Computed values

* LaGaTeSe in Pm, 2 + 2 superlattice: TPSS direction-averaged hole mass m_h (harmonic mean) 0.342 m0, median optical excitation energy 3.305 eV
* La2AuZnSiGe in P-6m2, 1 + 1 superlattice: SOGGA heat of formation -0.79 eV per atom
* orthorhombic BeCu2SiSe2S2 in Amm2, orthorhombic, m/n superlattice, m = 3, n = 3: DFT-PBEsol volume 17.9 A^3/atom
* tetragonal ordered Zn0.5Cd0.5S0.25Se0.25Te0.5 in P-4, tetragonal, m/n superlattice, m = 2, n = 2: PET-MAD-S 1.6+D3(BJ) (machine-learned potential) modulus of rigidity (Hill average) 19.40 GPa, VRH Young's modulus 51.72 GPa, polycrystalline Poisson's ratio ν (Hill average) 0.333, longitudinal sound speed in the polycrystalline material 3.742 km/s, transverse wave speed c_T in a polycrystalline solid 1.874 km/s, Debye temperature from elastic constants 208.3 K